Simulation summary

| Crystal | Symmetry | System | Theory | Calculated direct gap Eg,dir [eV] |
|---|---|---|---|---|
| KLaSn2O6 | P4/mmm | +2.4% strain applied along the [100] axis | HSE06@PBE | 3.588 |